According to LC-ωPBE-D3(BJ)/SMD//B3LYP-D4, the aqueous cleavage of the Zn-Se bond of Zn(OH)(H2O)2-SeH (a cluster model of ZnSe) by acid hydrolysis with H3O⁺ (3 further explicit waters, etchant at 1 mol/L, hydrolysis) (remark: this method missed its lab check; the change with temperature is unreliable; the metal has fewer neighbors than in many solids, so may react far more easily than its film; the metal may hold too few waters; ωB97M-V's barriers on metals are below measured ones) has a log10 of the Eyring rate constant per bond (s⁻¹) at 80 °C and 1 M etchant of 5.3 and a log10 of the Eyring rate constant per bond (s⁻¹) at 160 °C and 1 M etchant of 6.7.

According to PBEsol on HSE06 geometries, a zirconium atom occupying a silicon lattice site next to the oxygen self-interstitial (Zr_Si–O_i) in low quartz (O2Si) (charge +1, spin 1/2, about C1 symmetry, nucleus: Si with 4 O at 1.60 to 1.64 Å, 3.52 Å from the atom with the most spin) has a spin density integrated over the atom's Voronoi cell of 0.000 electrons.

According to LAK on r²SCAN geometries, an O atom (bonded to 1 In and 2 Ga; 3.73 Å from the defect) at an O vacancy holding two H (charge +2; as one H on metal and a hydroxyl; the missing O was bonded to 3 Ga; nearest metals Ga at 1.8 Å, Ga at 2.1 Å, Ga at 2.1 Å, Ga at 3.1 Å and Ga at 3.6 Å) in non-crystalline In-Ga oxide of metal composition In:Ga = 1:5 (remark: such values missed their lab check; a learned potential made the glass) has a C_Q (e²qQ/h) of ¹⁷O of 5.62 MHz.

According to HSE06, a zinc atom occupying a titanium lattice site (Zn_Ti) in rhombohedral BaO3Ti [R3m] (remark: a charge may not be stable; the host's gap is unsure) has a (1+/2+) defect level below the bottom of the conduction band of 3.90 eV.

According to TASK on r²SCAN geometries, Fd-3m Si with [Zn_Si] = 1.5×10²¹ cm⁻³ (3.12% of lattice sites) (neutral dopants in a periodic supercell, undoped r2SCAN lattice parameters, without SOC) (remark: the same calculation in HSE06 missed its lab check) has a calculated shift in bandgap energy from the undoped to the doped crystal (host-like band edges) of -0.297 eV.

According to r2SCAN, TaIr [Pmma] (remark: not checked against measurements; the lattice has imaginary phonons at 295 K in one or more functionals) has a percentage Ta s character of the projected density of states at the Fermi level of 3 %, a Ta-p fraction of the projected DOS at the Fermi energy of 2 %, a percentage Ta d character of the projected density of states at the Fermi level of 63 %, a percentage Ir s character of the projected density of states at the Fermi level of 2 %, an Ir-p fraction of the projected DOS at the Fermi energy of 3 % and a percentage Ir d character of the projected density of states at the Fermi level of 27 %.

According to a mean-field microkinetic model on optB88-vdW//rev-vdW-DF2 (worse than guessing on published processes), thermal ALD of Cu on Cu(111) from CpCu(P(CH3)3), then H2O2 (doses: 10 Pa for 2 s then 100 Pa for 10 s, with 5 s purges) (remark: this model missed its lab check; the precursor already loosens a ligand as it lands; the model has no sink for the precursor's carbon, so any that stays limits growth; saturation is unsure, as dense layers rebuild the surface; no growth of Cu, with solid C favoured; that may be false, as this functional puts deposition too far uphill) has a net Cu gain per ALD cycle at a substrate temperature of 100 °C of 0.014 atoms/nm².

At the harmonic transition-state theory on rev-vdW-DF2 level, *CH3CH(CH3)OH → *CH3CH(CH3)O + *H on Rh(111) predosed with chlorine to 6.0 atoms nm⁻² (simulation cell of 1.01 nm² in the surface plane) (remark: this method missed its lab check on clean surfaces' barriers; any barrier to entering the layer is left out; may be too fast, as any rise to the separated fragments isn't counted) shows a log10 of the reactive sticking coefficient at 300 °C, neglecting site blocking by the layer of -5.4.

According to rev-vdW-DF2, atomic fluorine on the silicon-terminated (112) face of tetragonal WSi2 precovered with oxygen at 12.1 atoms/nm² (simulation cell of 1.24 nm² in the surface plane) (remark: the surface itself rearranges; the layer rearranges into a higher form than its reference, and a lower one may exist; may include a further rebuilding of the surface) has a d(F_ads–Si_surf), shortest of 1.58 Å.

According to HISS + transition-state theory with a kT/h prefactor, a regular Ge-Ge bond near the interface of GeO2 on Ge(001) (model 2) (0.0 Å into the Ge from interface 1, total charge 0, reaction: Ge-Ge + H2 → Ge-H + H-Ge) (remark: one path at one site in one model; not checked against measurements) has a log10 k_f (k_f in s⁻¹, ZPE-corrected) at 125 °C of -17.4, a log10 k_f (k_f in s⁻¹, ZPE-corrected) at 400 °C of -4.8, a log10 of the backward rate constant in s⁻¹, including ZPE correction, at 125 °C of -10.5 and a log10 of the backward rate constant in s⁻¹, including ZPE correction, at 400 °C of -0.7.

At the rev-vdW-DF2 level, the reaction H2* → 2 H* on Ru/Si-terminated CsCl-type RuSi(110) precovered with 8.2 Cl per nm² (simulation cell of 0.97 nm² in the surface plane) (remark: this method missed its lab check on clean surfaces' barriers; the layer rearranges into a higher form than its reference, and a lower one may exist; the layer has a lower arrangement that the search missed; the surface itself rearranges; the search may have missed a lower arrangement of the layer) shows a barrier height from the adsorbed reactant to the transition state of 0.79 eV.

At the r2SCAN level, O_i near the SiO2/Si0.5Ge0.5(001) interface, Si0.5Ge0.5 strained to Si (0.8 Å into Si0.5Ge0.5 from interface 2, Si coordination 2 (charge 0) and 2 (charge -2)) (remark: one site in one model; its rebonding leaves an atom further out short of a bond; not converged with the cell's size; its depth differs with its charge; the same calculation in HSE06 missed its lab check) shows an effective correlation energy U_eff at charge state -1 of -1.55 eV.

According to RPBE on rescaled r²SCAN geometries, I bound to the O vacancy in IrO2 [P4_2/mnm] (remark: not checked against measurements; the small cell strains the interstitial, raising its energy) has a log₁₀ c_v for 50% I trapping at 100 °C (c_v in vacancies per host atom) of -60.2, a log₁₀ c_v for 50% I trapping at 400 °C (c_v in vacancies per host atom) of -33.4 and a log₁₀ c_v for 50% I trapping at 800 °C (c_v in vacancies per host atom) of -21.0.

At the r²SCAN with semicore states level, an O atom (bonded to 3 In and 1 Ga at 2.11 to 2.26 Å) in amorphous In-Ga-Zn oxide (In:Ga:Zn = 2:3:1) (defect-free, quenched sample 6) (remark: such values missed their lab check; a learned potential made the glass) shows a C_Q (e²qQ/h) of ¹⁷O of 2.88 MHz.

At the r²SCAN+rVV10 level, a wurtzite-phase ZnO (0001) layer between two grounded Hf (0001) contacts (8 cation monolayers (ML), hcp Hf lattice-matched to the film by strain, one domain) (remark: not checked against measurements; an interface reacted; sensitive to the k-mesh; a band edge is near the Fermi level in r2SCAN+rVV10, so carriers may spill into the film) shows an out-of-plane electric field in the film (negative when opposite to the polarization) of 1.2 MV/cm.

According to r²SCAN molecular dynamics, the recoil ejection of Br from the surface of clean Al(110) + 17.8 Br/nm² (kick along the outward normal to the Br atom, which has 1 Br-Al bond to the surface and is outermost, 0.90 nm² cell at 0 K, one trajectory after a recoil of 5.424 eV, the departing fragment being the kicked atoms with any ligands that hung on them, less any that have broken away) has a F_restore on the departing fragment, t = 15.4 fs of 1.85 eV/Å, a F_restore on the departing fragment, t = 32.02 fs of 2.12 eV/Å, a F_restore on the departing fragment, t = 47.72 fs of 2.17 eV/Å, a F_restore on the departing fragment, t = 69.84 fs of 1.99 eV/Å, a F_restore on the departing fragment, t = 99.27 fs of 2.04 eV/Å and a F_restore on the departing fragment, t = 141.59 fs of -3.06 eV/Å.

According to HSE06, Tc on Ge's site in rutile GeO2 [P42/mnm] (charge -1, spin 1, about D2h symmetry, nucleus: Tc with 6 O at 2.00 to 2.01 Å, part of the defect and with the most spin) (remark: transition-metal guests' couplings missed their lab check; the orbital term is left out, and may be large) has a smallest-magnitude principal component of the technetium-99 hyperfine interaction of -244 MHz, an intermediate-magnitude principal value of the ⁹⁹Tc hyperfine tensor of -454 MHz, a largest-magnitude principal value of the ⁹⁹Tc hyperfine tensor of -459 MHz and a ⁹⁹Tc isotropic HFCC from core polarisation alone of -77.1 MHz.

According to r²SCAN-D4//ωB97X-D3(BJ), the post-reaction complex of the ligand exchange TaH2(CH3)Cl2 + SiH4 → TaH3Cl2 + SiH3CH3 in the gas phase (S = 0) (remark: not checked against measurements) has a relative enthalpy at 298 K (vs. separated reactants) of -28.1 kJ mol⁻¹.

According to r2SCAN, N on O's site in ZrSiO4 [I41/amd] (net spin 1 μB at charge 0 and 0 μB at charge -1) (remark: such energies were too low in their lab check) has an E_em for electron capture at q = 0 (vertical, if radiative) of 2.39 eV, a Franck-Condon photoionization energy for electron release from charge -1 of 4.66 eV, a vertical optical emission energy, defect to valence band, charge -1 before capture of 0.58 eV and a vertical optical ionization energy, hole to the valence band, initial charge state 0 of 2.84 eV.

According to G0W0@ωB97X-D3(BJ)//ωB97X-D3(BJ), gaseous Mo(NtBu)(OH) (name: (tert-butylimido)(hydroxo)molybdenum) (remark: not checked against measurements) has a binding energy of occupied level 7 counted down from the HOMO, degenerate levels counted once of 12.2 eV, a binding energy of occupied level 8 counted down from the HOMO, degenerate levels counted once of 12.2 eV, a binding energy of occupied level 9 counted down from the HOMO, degenerate levels counted once of 12.2 eV, a binding energy of occupied level 10 counted down from the HOMO, degenerate levels counted once of 13.1 eV, a binding energy of occupied level 11 counted down from the HOMO, degenerate levels counted once of 13.9 eV and a binding energy of occupied level 12 counted down from the HOMO, degenerate levels counted once of 15.1 eV.

At the LDA on r²SCAN+rVV10 geometries level, a shorted capacitor of monoclinic (P21/c) HfO2 (001) between RuAl(110) electrodes (8 cation planes thick, clamped to the polar phase's lattice, twofold axis a along the polar phase's long axis, CsCl-type RuAl strained to fit the film, abrupt single-domain model) (remark: not checked against measurements) shows a strength of the electric field in the film perpendicular to its plane of 0.3 MV/cm.

At the r²SCAN molecular dynamics level, one impact of a neutral 15 eV Ar atom on reconstructed a-Al2O3 surface with F (incidence: normal, impact parameters: 1.32 Å (F, 0.7 Å above origin) and 1.45 Å (Al, 0.5 Å below origin), slab temperature: 0 K, depth origin: topmost host atom, positive downward) (remark: one trajectory, not a mean; a learned potential made the glass) shows a lattice kinetic energy of the slab at time 47 fs of 4.47 eV, a lattice kinetic energy of the slab at time 59.9 fs of 4.16 eV, a lattice kinetic energy of the slab at time 100.2 fs of 4.83 eV, a lattice kinetic energy of the slab at time 136.2 fs of 5.85 eV, a lattice kinetic energy of the slab at time 154.2 fs of 4.95 eV and a lattice kinetic energy of the slab at time 190.2 fs of 4.82 eV.

According to PBEsol, diffusion of the B interstitial or interstitialcy in bulk diamond-cubic Si (charge state +1) (remark: not checked against measurements; no finite-size charge correction) has a migration energy barrier of 1.13 eV.

At the G0W0@ωB97X-D3(BJ)//ωB97X-D3(BJ) level, gaseous GaHCl (name: chlorohydridogallium) (remark: not checked against measurements) shows a binding energy of occupied level 1 counted down from the HOMO, degenerate levels counted once of 8.7 eV, a binding energy of occupied level 2 counted down from the HOMO, degenerate levels counted once of 11.5 eV, a binding energy of occupied level 3 counted down from the HOMO, degenerate levels counted once of 11.8 eV, a binding energy of occupied level 4 counted down from the HOMO, degenerate levels counted once of 12.0 eV, a binding energy of occupied level 5 counted down from the HOMO, degenerate levels counted once of 12.7 eV and a binding energy of occupied level 6 counted down from the HOMO, degenerate levels counted once of 14.9 eV.

According to HSE06, Ga on Hf's site near the interface of amorphous HfO2 on amorphous InGa3Zn2O8 (0.5 Å into the amorphous HfO2 from interface 1, at a site bonded to 6 O) (remark: one site in one model; this method missed its lab check) has a one third of the trace of the 17O hyperfine tensor A, atom with the most spin, charge state 0 of -45.0 MHz.

At the ωB97M-V/C-PCM//B3LYP-D4 level, the aqueous PAA + HF oxidation of the Si–Ge bond of SiH2(OH)–GeH3, a SiGe cluster model (microsolvated by 3 additional waters, 1 M etchant with its components preassociated, oxidation via a stepwise route) (remark: this method missed its lab check; the change with temperature is unreliable; ωB97M-V's barriers for Ge and SiGe are far above those from measured etch rates) shows a base-10 logarithm of the per-bond Eyring rate in s⁻¹ at 80 °C and a pre-associated etchant concentration of 1 mol L⁻¹ of -2.3.

At the B3LYP-D4/C-PCM with no outer waters level, aqueous [Sn(C5H7O2)(OH)(H2O)] (distorted seesaw, singlet, ligand bound by 2 carbonyl O; ligand, in any protonation state: acetylacetonate) shows a harmonic frequency of the highest-energy normal mode of 3826 cm⁻¹.

According to r²SCAN on HSE06 geometries, the silver interstitial (Ag_i) in monoclinic HfO2 [P2_1/c] (charge 0, spin 1/2, about C1 symmetry, nucleus: Ag with 3 O at 2.13 to 2.32 Å and 4 Hf at 2.57 to 2.83 Å, part of the defect and with the most spin) (remark: this charge is never the stable one) has a spin density integrated over the atom's Voronoi cell of 0.215 electrons.

At the r²SCAN+rVV10 level, the reaction P=O + H2 → P(H)-OH of one molecule with one P=O bond in PSG with a cation fraction P/(P + Si) of 1/9 (model Si32P4O74) (for one 1.45 Å bond taken as typical, with the attacked P fourfold coordinated by O at 1.45, 1.55, 1.58 and 1.58 Å and the doubly bonded O 1-fold coordinated by P) (remark: not checked against measurements; the glass is a bond-switching model) shows a ΔE(free molecule + empty glass → pre-reaction complex) of -0.13 eV.

According to r²SCAN+rVV10, a GaN(10-10) slab with 6.1 HBr per nm² adsorbed on its originally bare surface (lateral cell area of 0.99 nm²) (remark: from a provisional projection) has an average N-Ga back-bond ICOHP before surface modification (bonds that stay intact, surface N that receives 1 added H) of -7.05 eV and a final-state average ICOHP of the unbroken back bonds to Ga of surface N atoms having 1 added H neighbors of -5.64 eV.

At the optB88-vdW//rev-vdW-DF2 level, C2H6 on the Sc/Si-terminated ScSi(010) surface (c < a < b setting) (remark: the same calculation in rev-vdW-DF2 missed its lab check on binding energies) shows a ΔG of adsorption at 200 °C and a pressure of 10 Pa, harmonic adsorbate model of 0.60 eV, a ΔG of adsorption at 300 °C and a pressure of 10 Pa, harmonic adsorbate model of 0.80 eV and a ΔG of adsorption at 400 °C and a pressure of 10 Pa, harmonic adsorbate model of 1.00 eV.

According to rev-vdW-DF2 with HSE06 band edges, a bromine atom occupying an oxygen lattice site (Br_O) in tetragonal O3PbTi [P4mm] (Wyckoff 1b, 1 × Ti at ⟨d⟩ = 1.76 Å, all Δμ = 0 relative to the elements) (remark: not checked against measurements) has a midgap formation energy of 3.21 eV and a stable charge state q at midgap E_F of 1 e.